## fluorinated α-phase Al2O3(0001) with 10.2 F per square nanometre, ligand transfer F* + Al(CH3)3 → CH3* + AlF(CH3)2, which hands CH3 to a top Al atom (originally bonded to 2 O and 2 F; already with 2 CH3 in place of as many F), cell area 1.37 nm²
ωB97M-V//r²SCAN+rVV10 results
remark: r2SCAN+rVV10 missed its lab check on barriers; a lower path may exist; the barrier may be largely the molecule's release from another site; the starting surface has a lower form
barrier height measured from the adsorbed state: 1.82 eV
transition-state energy relative to the separated reactants: 0.70 eV
reverse barrier from the adsorbed products: 0.21 eV